Simulation summary

- Ni (Fm-3m, #225), isolated [110] wire in vacuum, 0.61 nm in diameter,, 7 atoms/cell: DFT-PBEsol bond deficit of the ideal cut normalised to the bulk bond count (r_cut = 2.94 Å) 36 %, proportion of under-coordinated atoms in the unrelaxed, as-cut geometry 86 %